Simulation summary

formula & space group & system & functional & remark & surface energy σ [J/m^2] \\
\hline
ZnMg$_3$O$_4$ & No. 44 & (100) facet, slab thickness = 8.7 Å & mBEEF & doubtful: it includes the strain energy of another functional's geometry & 1.24 \\